Calculated properties

[GGA-PBEsol] dilanthanum triselenide (space group R-3c), P incorporated on the Se sublattice (P_{Se}), 16.7% P doping: total spin moment m_s of the cell = 1 Bohr magnetons, maximum local spin moment = 0.277 Bohr magnetons
[rSCAN] YLuF6 (space group Fm-3m): cell volume per atom = 19.9 Å^3/atom
[HSE] Li2AgAsSe3S (space group Cm): orientationally averaged effective hole mass (harmonic average) = 1.181 mₑ, energy relative to the composition-weighted average of Li2AgAsS4 and Li2AgAsSe4 in their I-42m forms = 1.334 meV atom⁻¹
[HSE] AuAg4, (001) film, about 10 Å thick ({100} on the underlying cubic axes), with Cu for the outermost Ag: average DOS within approximately ±0.2 eV of the Fermi level = 0.221 states/eV per atom
[HSE] Al2SnO5 (space group Cmcm), vanadium incorporated on the Sn sublattice, on 1 of 6 sublattice sites: theoretical ε(lowest unoccupied) − ε(highest occupied) = 3.141 eV, total spin moment m_s of the cell = 1 Bohr magnetons, maximum local spin moment = 0.836 Bohr magnetons
[HSE12s] MgLa2 (100) (space group Cmcm), 5.7 Å thick film (remark: doubtful: it includes the strain energy of another functional's geometry): surface energy σ = 0.80 J m⁻²
[HSEsol] iron distannide (space group Fmmm), As incorporated on the Fe sublattice (As_{Fe}), on 1 of 12 sublattice sites: average DOS within approximately ±0.4 eV of the Fermi level = 0.357 states/eV per atom, spin polarisation in the vicinity of the Fermi level = 1.05 %, total spin moment m_s of the cell = 2.716 Bohr magnetons, maximum local spin moment = 3.051 Bohr magnetons
[DFT-LDA] Mg3Zn4S2Se5 (space group R3m), Sb incorporated on the S sublattice (Sb_{S}) (next to 4 Zn), on 1 of 6 sublattice sites (remark: doubtful: it includes the strain energy of another functional's geometry): substitution energy E_sub = 3.13 eV
[DFT-LDA] TaNb2W3 (110) (space group P4/mmm), 9.1 Å thick film: workfunction = 4.52 eV
[HISS] LaRu2In2B (space group P4/mmm): average DOS within approximately ±0.4 eV of the Fermi level = 0.269 states/eV per atom
[HISS] MgAg2GeS4 (space group I-4), (100) surface, 14.1 Å film: E_vac − E_VBM = 7.16 eV
[GGA-PBEsol] Ga3AlP3Sb (space group Amm2), neutral Ga on the Al site (Ga_{Al}), 32-atom supercell, elemental reference states: formation enthalpy = 0.12 eV
[MACE-MPA-0 (machine-learned potential)] Zr6RuIn (space group R-3), (10-10) surface, 4.7 Å film: surface energy σ = 1.29 J m⁻²
[HSE] La2Ir4Sn3Sb (space group P-4m2), neutral interstitial O atom (O_{i}), 30-atom supercell, elemental reference states (remark: doubtful: it includes the strain energy of another functional's geometry): formation enthalpy = -1.88 eV
[r²SCAN] CaSi2O5 (space group P-1), Fe substituting for Si (site 5 of 5), 1 in 8: substitution energy E_sub = 5.88 eV
[r²SCAN] wurtz-stannite Cu2HgSiS4, Mn incorporated on the Hg sublattice (Mn_{Hg}), on 1 of 4 sublattice sites: substitution energy E_sub = -1.77 eV